First-principles data

* trigonal BaGaAs in P3m1, no. 156: r²SCAN+SOC r2SCAN E_g w/ SOC 0.30 eV
* PdSeICl in P-1: r²SCAN+SOC r2SCAN E_g w/ SOC 0.71 eV
* Ca(OH)Cl in P63mc: r²SCAN+SOC r2SCAN E_g w/ SOC 6.09 eV
* AgZnF3 in Pm-3m: r²SCAN+SOC r2SCAN E_g w/ SOC 2.03 eV